Compound; Space group; Case; Method; Result
trigonal Mg₂IrGa₆; P3̄m1; -; r2SCAN; "quadrupole coupling size (Ir) 248 MHz; highest NQR line (Ir) 124 MHz"
MgHgS2; I-42d; -; r2SCAN; hole polaron mass 1.7 m_e
tetragonal Ca₄Sb₂O (001) with a trigonal BiPO₄ (101̄0) overlayer; -; -; r2SCAN+rVV10 with HSE06 band edges; "valence offset (film less substrate) -3.54 eV; conduction offset (film less substrate) 0.00 eV"
sulphotsumoite (Bi₃Te₂S); -; free holes; HSE06+SOC; "Seebeck coefficient at 900 K (doping 1e+18 per cm³) 1 μV/K; Seebeck coefficient at 900 K (doping 1e+19 per cm³) 4 μV/K; Seebeck coefficient at 900 K (doping 1e+20 per cm³) 28 μV/K"
tetragonal Lu₃Ru₂Hg; P4/mmm; -; r2SCAN; "field gradient Vzz (Hg) -10.1 ×10²¹ V/m²; field gradient's asymmetry (Hg) 0.00"
orthorhombic Mn₃Co₂RuAs₃; Amm2; -; r2SCAN+SOC; "magnetic anisotropy constant 0.25 MJ/m³; magnetic anisotropy energy 0.038 meV per magnetic atom; magnetic anisotropy field 0.53 T; magnetic hardness parameter 0.47; bound on the energy product 278 kJ/m³"
monoclinic La₃AuTe₂; C2/m; -; r2SCAN+rVV10; "field gradient Vzz (Au) -6.29 ×10²¹ V/m²; field gradient's asymmetry (Au) 0.29; quadrupole coupling size (Au) 83.2 MHz; highest NQR line (Au) 42.2 MHz"
tetragonal Mg₂AgGe₂; P4/mbm; -; r2SCAN; daylight through a 10 nm film 32 %